| crystal | space group | functional | result |
|---|---|---|---|
| orthorhombic CsRhUS3 | Cmcm, orthorhombic | r2SCAN+rVV10 | mean Bader basin volume (Cs) 34.0 Å³; mean Bader basin volume (Rh) 18.3 Å³; mean Bader basin volume (U) 18.2 Å³; mean Bader basin volume (S) 26.1 Å³ |
| FeTaO4 | Pbcn | r2SCAN+U | mean Bader basin volume (Fe) 7.7 Å³; mean Bader basin volume (Ta) 9.1 Å³; mean Bader basin volume (O) 12.4 Å³ |